Crystal & System & Method & Remark & C_Q(⁶⁷Zn) [MHz] \\
\hline
a-InGaZnO$_4$ (cooling rate 3 K/ps) & Zn atom (bonded to 4 O; 2.55 Å from the defect) at an O vacancy holding one H (charge +1; as H on metal; the missing O was bonded to 3 Ga; nearest metals Ga at 1.6 Å, Ga at 2.1 Å, Ga at 2.7 Å, Ga at 2.8 Å and In at 3.3 Å) & LAK on r²SCAN geometries & such values missed their lab check; a learned potential made the glass; includes a lasting rearrangement of the glass & -17.8 \\